r²SCAN predicts that Cd2(SeO4)(OH)2 [C2/c] has a V<sub>zz</sub> at the Se nucleus of -2.07 ×10²¹ V/m² and an EFG asymmetry (Se) of 0.63.
r²SCAN+U predicts that CaCrF<sub>6</sub> [R-3, rhombohedral] has a V<sub>zz</sub> at the Ca nucleus of -0.39 ×10²¹ V/m², an EFG asymmetry (Ca) of 0.00, a modulus of the calcium nuclear quadrupole coupling e²Qq/h of 0.381 MHz, a highest zero-field quadrupole resonance frequency of the Ca nuclei of 0.082 MHz, a V<sub>zz</sub> at the Cr nucleus of 10.7 ×10²¹ V/m² and an EFG asymmetry (Cr) of 0.00.